First-principles data

Calculations on IrAl(110)/SiO2(0001) coincidence interface (α-quartz, O-terminated), P on Ir site (substituting for Ir 1.6 Å from the interface plane, one solute atom per 1.27 nm², matched at 10:6 surface cells, rotated by 0°, SiO2 strained by 1.4% and -0.6%) with r2SCAN meta-GGA (remark: not checked against measurements; an idealized interface, with no sites tried inside the SiO2; the partner has distorted; the host has moments that may be an artifact) yield a solute segregation energy, referenced to a substitutional site in bulk IrAl (negative values favour segregation) of -4.02 eV.

Calculations on Co substituting for Al at the Σ3 (112)[1-10] symmetric tilt grain boundary in CsCl-type IrAl (substituting on the most open Al site, one solute atom per 0.88 nm²) with r2SCAN meta-GGA (remark: not checked against measurements) yield a solute segregation energy, referenced to a substitutional site in bulk IrAl (negative values favour segregation) of 0.39 eV.